First-principles data

[r2SCAN on HSE06 geometries] bixbyite In2O3 (space group Ia-3), substitutional Cd impurity at the In site, charge +1, spin 1, on the In site with 6 O at a mean 2.19 Å, about C2 symmetry, nucleus: In with 6 O at 2.13 to 2.22 Å, 4.33 Å from the atom with the most spin, mean of 2 alike (remark: a lower, rearranged state exists; the isotropic part lacks core polarization): A_iso(¹¹⁵In) = -29.4 MHz, axial hyperfine parameter b for indium-115 (with A∥ = a + 2b) = 0.47 MHz